Calculated properties

V_O near the a-HfO₂/1L-MoS₂ interface, interface 1, depth 4.2 Å into a-HfO₂, 3 hafnium neighbors by HSE06+D3(BJ) (remark: one site in one model; one charge is only metastable; this method missed its lab check) -> defect level (+1/0) above the valence band edge of monolayer MoS₂ 2.71 eV, transition level below conduction band of monolayer MoS2 (+1/0) -0.59 eV, Et − Ev (+1/0), a-HfO₂ 3.56 eV, trap level (+1/0) below EC of a-HfO₂ 1.99 eV